Computed values

orthorhombic Ag3RuLa4 (Pmm2, No. 25)
functional: HSE06 hybrid DFT
heat of formation: -0.29 eV atom⁻¹

tetragonal Co8Fe (I4/mmm, No. 139)
functional: vdW-DF-C09
total magnetic moment per atom: 1.72 μB per atom